reaction Rh(EtCp)(cod)* + O* → Rh(cyclo[CH2CH2CHCHCH2CHCHCH])(EtCp)* + OH* on Rh(111), cod: 1,5-cyclooctadiene
functional: RPBE//rev-vdW-DF2
remark: this method puts whole depositions too far uphill
surface reaction energy ΔE, each adsorbate in its own cell: 0.04 eV

the reaction CHCHCCH2O* + O* → CHCHCCHO* + OH* on Ru(10-15)
functional: optB88-vdW//rev-vdW-DF2
remark: not checked against measurements
surface reaction energy ΔE, each adsorbate in its own cell: 0.03 eV

elementary step Ir(acac)2* + O* → Ir(CH3C(O)CC(CH3)O)(acac)* + OH* over Ir(111), acac: acetylacetonate
functional: optB88-vdW//rev-vdW-DF2
remark: this method puts whole depositions too far uphill
surface reaction energy ΔE, each adsorbate in its own cell: -0.29 eV

4H-SiC(000-1) with single-bilayer steps and hydrogen passivation everywhere but the reaction site, reaction F* + H* → HF(g) (recombinative desorption) at an atom of a step's edge and a top atom bonded to it (Si-F and C-H), 2.62 nm² cell
functional: HSE06-D3(BJ)//r2SCAN+rVV10
remark: not checked against measurements
overall reaction energy, products separated: 4.34 eV
reaction energy to the adsorbed products, before desorption: 4.02 eV
product desorption energy: 0.32 eV

dissociation of adsorbed WBr into adsorbed W and Br on Si-terminated tetragonal WSi2(112)
functional: rev-vdW-DF2
remark: this method puts whole depositions too far uphill
surface reaction energy ΔE, each adsorbate in its own cell: 0.99 eV

reaction N(CH3)2* + HI* → HN(CH3)2* + I* on W(110)
functional: r2SCAN+rVV10//rev-vdW-DF2
remark: not checked against measurements
surface reaction energy ΔE, each adsorbate in its own cell: -1.79 eV

pristine Cu(111), reaction Si(nBu)(OH)3 → Si(nBu)(OH)2* + OH* (Si(nBu)(OH)3 = butyltrihydroxysilane), 0.88 nm² cell
functional: RPBE//r2SCAN+rVV10
remark: not checked against measurements
reaction energy from the separated reactants to the adsorbed products, with the surface annealed: 1.86 eV

mono-H-terminated Si(100)-(2×1) (one H bonded to each dimer atom), etch step (*Si)Si(OH)3 + OH(g) → *Si• + Si(OH)4(g) (OH• breaking the last Si-Si back bond; once the site has reacted with 2 H2O), 1.18 nm² cell
functional: HSE06-D3(BJ)//r2SCAN+rVV10
remark: not checked against measurements
E_rxn, isolated reactants to isolated products: -2.90 eV

the reaction Al(C2H5)3F* → Al(C2H5)3* + F* on Al-terminated γ-TiAl(110)
functional: RPBE//rev-vdW-DF2
remark: this method puts whole depositions too far uphill
surface reaction energy ΔE, each adsorbate in its own cell: 0.69 eV

cyclo[C(CH2CH3)(O)CHCHCHCHCH](ads) + O(ads) → cyclo[C(CH2CH3)(O)CCHCHCHCH](ads) + OH(ads) on Mo(321)
functional: rev-vdW-DF2
remark: not checked against measurements
surface reaction energy ΔE, each adsorbate in its own cell: 0.47 eV

CHCCH* dissociation to CHCC* and H* on Mo/Si-terminated t-MoSi2(110)
functional: optB88-vdW//rev-vdW-DF2
remark: not checked against measurements
surface reaction energy ΔE, each adsorbate in its own cell: 0.95 eV

amorphous SiO2 with 4.1 OH per 100 Å² of surface, reaction O-H* + BuCN → O-(BuCN·H)* (BuCN = pentanenitrile), 1.45 nm² cell
functional: HSE06-D3(BJ)//r2SCAN+rVV10
remark: not checked against measurements; one patch of a glass that a learned potential made; the slab has a lower form
ΔE_rxn (separated reactants → adsorbed products): -0.51 eV

(2×1)-reconstructed Si0.5Ge0.5(100) surface with each dimer atom terminated by one fluorine atom, etch step (*Ge)2(*GeF)SiF + H(g) → (*Ge)(*GeF)SiHF + *Ge• (H• breaking the Si-Ge back bond, from the Si side), at a site with one Si that starts bonded to F at 1.59, Ge at 2.38, Ge at 2.38 and Ge at 2.46 Å, whose 2.38 Å bond breaks, 1.22 nm² cell
functional: r2SCAN+rVV10
remark: not checked against measurements; one random arrangement of the alloy
product energy minus the sum of the isolated reactant energies: -1.34 eV
product energy relative to the separated reactants at the best site found: -1.40 eV

*SiI2N(C(CH3)(NCH3))(CH3) → *Me-amd + *SiI2 on RuSi(110) (CsCl type, Ru/Si-term.), Me-amd: N,N'-dimethylacetamidinate
functional: optB88-vdW//rev-vdW-DF2
remark: not checked against measurements
surface reaction energy ΔE, each adsorbate in its own cell: 0.48 eV

Mo(NH2)(OH)* → Mo(NH)(OH)* + H* on the Mo/N-terminated β-Mo2N(001) surface
functional: rev-vdW-DF2
remark: this method puts whole depositions too far uphill; the program warned about an electronic state
surface reaction energy ΔE, each adsorbate in its own cell: -0.19 eV

dissociation of adsorbed SiCl3N(CH3)2 into adsorbed N(CH3)2 and SiCl3 on the Si-terminated TaSi2(10-12) surface
functional: RPBE//rev-vdW-DF2
remark: not checked against measurements
surface reaction energy ΔE, each adsorbate in its own cell: -0.55 eV

the reaction cyclo[CH(SiI3)CHCHCHCH]* → cyclo[CH(SiI2)CHCHCHCH]* + I* on Co/Si-terminated CoSi(100)
functional: rev-vdW-DF2
remark: not checked against measurements; a bond is so stretched that an adsorbate may be little more than its pieces
surface reaction energy ΔE, each adsorbate in its own cell: -2.06 eV

the reaction N(CH3)2* → CH3NCH2* + H* on Sc/Si-terminated ScSi(010) (axes c < a < b)
functional: RPBE//rev-vdW-DF2
remark: not checked against measurements; the program warned about an electronic state
surface reaction energy ΔE, each adsorbate in its own cell: 0.30 eV

*CHNH → *HCN + *H over Ni(111)
functional: r2SCAN+rVV10//rev-vdW-DF2
remark: not checked against measurements
surface reaction energy ΔE, each adsorbate in its own cell: -0.28 eV

cleavage of hydrogen from surface-bound CH3NHC, with CH2NHC and H both staying adsorbed, on CoSi2(111) terminated by silicon
functional: optB88-vdW//rev-vdW-DF2
remark: not checked against measurements
surface reaction energy ΔE, each adsorbate in its own cell: 0.14 eV

dissociation of adsorbed SiH2OCH(CH3)2 into adsorbed CH3CH(CH3)O and SiH2 on the Si-terminated C54 TiSi2(111) surface
functional: RPBE//rev-vdW-DF2
remark: not checked against measurements
surface reaction energy ΔE, each adsorbate in its own cell: 0.28 eV

CHCNC(ads) → CHC(ads) + CN(ads) on mixed-terminated (Al/Ir) IrAl(110)
functional: rev-vdW-DF2
remark: not checked against measurements
surface reaction energy ΔE, each adsorbate in its own cell: -0.33 eV

amorphous HfO2 with 6.7 OH per 100 Å² of surface, reaction OH* + MeSO3H → O3SMe* + H2O (MeSO3H = methanesulfonic acid), 1.19 nm² cell
functional: optB88-vdW//r2SCAN+rVV10
remark: not checked against measurements; one patch of a glass that a learned potential made
ΔE_rxn (separated reactants → adsorbed products): -1.98 eV
ΔE, separated reactants → separated products, annealed surface: -0.82 eV

amorphous Al2O3 with 7.2 OH per 100 Å² of surface, reaction O-H* + IMe → O* and (IMe·H)* (IMe = 1,3-dimethylimidazol-2-ylidene), 1.11 nm² cell
functional: r2SCAN+rVV10
remark: not checked against measurements; one patch of a glass that a learned potential made; the slab has a lower form
ΔE_rxn (separated reactants → adsorbed products): -1.79 eV